DFT results

crystal; system; functional; result
AlN, layered hexagonal, buckling suppressed by constraint, cation-site dopants Ga (8.33%) and La (8.33%); cell and ions relaxed to zero stress, single Al₄₀Ga₄La₄N₄₈ SQS cell; r2SCAN+rVV10; "average QTAIM atomic charge of Al 2.51 e; average QTAIM atomic charge of Ga 1.69 e; average QTAIM atomic charge of La 1.77 e; average QTAIM atomic charge of N -2.38 e"
AlN, layered hexagonal, buckling suppressed by constraint, cation-site dopants Be (4.17%) and Sn (4.17%); cell and ions relaxed to zero stress, single Al₄₄Be₂Sn₂N₄₈ SQS cell; r2SCAN+rVV10; "average QTAIM atomic charge of Al 2.53 e; average QTAIM atomic charge of Be 1.75 e; average QTAIM atomic charge of Sn 2.21 e; average QTAIM atomic charge of N -2.48 e"